Simulation summary

Calculations on K2Pd3Sb (R-3m) with DFT-r2SCAN yield a magnetic moment of 0.00 μB per atom. With DFT-r2SCAN, we obtain for CaThSc2Si2 (P4/nmm, #129) (remark: the magnetic order is undecided) a magnetic moment of 0.04 μB per atom. Calculations on Ca3NiCu2 (Cmcm, #63) with DFT-PBE yield a magnetic moment of 0.00 μB per atom. Calculations on ThSnF8 (Pmm2, #25) with r2SCAN+rVV10 yield a magnetic moment of 0.00 μB per atom. With r2SCAN+rVV10, we obtain for LaPd3S4 (Pm-3n, #223) a magnetic moment of 0.00 μB per atom. Calculations on Li3GaO3 (C2221, #20) with DFT-r2SCAN yield a magnetic moment of 0.00 μB per atom. With DFT-PBE, we obtain for B1 lanthanum monoselenide a magnetic moment of 0.00 μB per atom. With DFT-r2SCAN, we obtain for Rh2BeSi (P21, #4) a magnetic moment of 0.00 μB per atom. Calculations on Li4Ca3Si2N6 (C2/m, #12) with DFT-r2SCAN yield a magnetic moment of 0.00 μB per atom. With DFT-r2SCAN, we obtain for Hf2MnInBi2 (P4/mmm, #123) (remark: the magnetic order is undecided) a magnetic moment of 0.00 μB per atom. Calculations on KPa2As3 (P-3m1, #164) with DFT-PBE yield a magnetic moment of 0.00 μB per atom. With DFT-r2SCAN, we obtain for AcPd2Ge2 (I4/mmm, #139) a magnetic moment of 0.00 μB per atom. With DFT-r2SCAN, we obtain for LuO(OH) (Pmn21) a magnetic moment of 0.00 μB per atom. Calculations on CsRb2KF4 (P4/mmm, #123) with BEEF-vdW yield a magnetic moment of 0.00 μB per atom. Calculations on Ba3Ir2Ga (P63/mmc, #194) with DFT-r2SCAN yield a magnetic moment of 0.00 μB per atom. Calculations on MoNi2P3 (P-3m1, #164) with DFT-r2SCAN yield a magnetic moment of 0.00 μB per atom.